Computed values

r2SCAN meta-GGA gives FeCu2Ga in Fm-3m, No. 225 (6 GPa) a V/N of 12.0 Å3/atom.
HSE06 hybrid DFT gives CoNi2Pd3 in R32, No. 155 a net magnetic moment μ of 0.89 Bohr magnetons per atom.
PET-OMat-S (machine-learned potential) gives CoPtPdNi5 in P4/mmm, No. 123 an incompressibility of 199 GPa.
HSE06 hybrid DFT gives SnHgSe2 in P3m1, No. 156 a calculated minimum vertical band gap of 0.375 eV and a hole eff. mass (directional harmonic avg.) of 0.134 mₑ.
PET-OMat-S (machine-learned potential) predicts that SrP6 in Pm-3m has an E_f of 0.44 eV/atom.
PET-MAD-S 1.6 (machine-learned potential) gives Ba2Zn2AsSbF2 in P4mm, No. 99 an elastic stiffness constant C44 of 32.14 GPa, a Voigt-Reuss-Hill Poisson ratio ν_VRH of 0.267, a polycrystalline P-wave velocity of 3.785 km/s, a polycrystalline transverse sound velocity of 2.135 km/s and a θ_D from elastic constants of 249.5 K.
PET-MAD-S 1.6 (machine-learned potential) predicts that AlB4N3P2 in R3m, No. 160 has a polycrystalline shear modulus in the Voigt-Reuss-Hill approximation of 142.9 GPa, a Young's modulus (Voigt–Reuss–Hill average) of 352.1 GPa, an elastic stiffness constant C11 of 374.6 GPa, an elastic stiffness constant C12 of 171.2 GPa, an elastic stiffness constant C13 of 71.41 GPa and an elastic stiffness constant C33 of 606.4 GPa.
rev-vdW-DF2 gives W2Mo2S5Te3 in P3m1, No. 156 a V/N of 20.4 Å3/atom.
r²SCAN+rVV10 predicts that Y3Se4 in R-3m has an elastic stiffness constant C33 of 47.53 GPa, an elastic stiffness constant C44 of 11.44 GPa and a Voigt-Reuss-Hill Poisson ratio ν_VRH of 0.275.
rev-vdW-DF2 predicts that 1T-niobium(IV) sulfide (2 GPa) has a DOS within ~0.2 eV of E_F of 0.565 states/eV per atom and a Fermi velocity averaged over the Fermi surface of 4.685 10⁵ m/s.
rev-vdW-DF2 gives SbNO2F6 in Cmmm (at 8 GPa) a V/N of 11.1 Å3/atom.
MACE-MPA-0 (machine-learned potential) predicts that TiPt2 in I41/amd, No. 141 has a V/N of 15.5 Å3/atom.
GGA-PBEsol predicts that Hg3STe2 in P1, No. 1 has a hole eff. mass (directional harmonic avg.) of 0.758 mₑ.
vdW-DF3-opt1 predicts that Sc5AsSe4 in Immm, No. 71 has a DOS within ~0.2 eV of E_F of 0.561 states/eV per atom.
r²SCAN+D3(BJ) gives C10H9IN2O in P-1, No. 2 an E_f of -0.12 eV/atom.
r²SCAN+D3(BJ) gives TiSn3SSe7 in P3m1, No. 156 an E_f of -0.65 eV/atom.
LAK predicts that Mg5Zr3 in I4/mmm (-3% biaxial strain in the (001) plane) has a DOS within ~0.2 eV of E_F of 0.833 states/eV per atom.
r²SCAN+rVV10 predicts that InAl11O17 in P63/mmc (-1% biaxial strain in the (10-10) plane) has a calculated minimum vertical band gap of 4.003 eV.
CHGNet 0.3.0 (machine-learned potential) gives ZrTaMo4 in Cmmm, No. 65 a V/N of 17.1 Å3/atom.
EAM (force field) predicts that Mo6Al7 in R-3m, No. 166 (remark: doubtful: it relaxed to a cell whose proportions differ from the given one's by over 8%; without LO-TO splitting) has a highest phonon wavenumber at q = 0 (without LO–TO splitting) of 452 cm-1.
WC predicts that FeCoAl2 in P4/mmm has an E_f of -0.49 eV/atom.
DFT-LDA predicts that C6H8B2O4 in P-1 has an electron effective mass m* of 1.70 mₑ.
HSE06 hybrid DFT gives In3Al2P3As2 in R3m (-3.6% biaxial strain in the (0001) plane) a V/N of 23.3 Å3/atom.
HLE16 predicts that C2N2Te in Cmce, No. 64 (3 GPa) has a hole eff. mass (directional harmonic avg.) of 1.391 mₑ.